Computed values

When a complex of a La atom occupying a Zr lattice site and a Ta atom occupying a Hf lattice site (LaZr–TaHf) in HfZrO4 (Pc) (ordered alloy, lowest-energy configuration for each charge state) is calculated with DD-r2SCAN (remark: not checked against measurements), the (1-/0) level relative to the valence band maximum is 5.16 eV, the d(ET − EV)/dp, 0/-1 level is 14 meV/GPa and the rate of change with pressure of EC − ET for the (0/-1) level is 0 meV/GPa.
When CH on S's site in free-standing monolayer 1T-ZrS2 is calculated with dielectric-dependent range-separated hybrid r2SCAN (remark: one charge is never the lowest in HSE06 (negative U); such values missed their lab check), the (0/1+) level relative to the valence band maximum is 1.63 eV, the (0/1+) level's depth below the conduction band minimum is 1.22 eV, the absolute (+1/0) transition level (vacuum level = 0) is -5.87 eV, the (1-/0) level relative to the valence band maximum is 0.89 eV, the (1-/0) level's depth below the conduction band minimum is 1.97 eV and the absolute (0/-1) transition level (vacuum level = 0) is -6.62 eV.